Computed values

amorphous InGaZnO4 with a low mass density of 5.53 g cm⁻³, O atom (bonded to 1 In, 1 Ga and 2 Zn; 2.71 Å from the defect) at an O vacancy (charge 0; the missing O was bonded to 1 In, 1 Ga and 1 Zn; nearest metals Zn at 1.4 Å, Ga at 1.7 Å, In at 1.9 Å, Zn at 2.8 Å and Zn at 3.4 Å) by r2SCAN (remark: not checked against measurements; a learned potential made the glass; with the core hole its sign may differ) => O 1s binding energy shift in the initial-state approximation, relative to the O mean in the pristine film 0.10 eV, initial-state ΔBE(O 1s) vs. the same atom without the defect 0.14 eV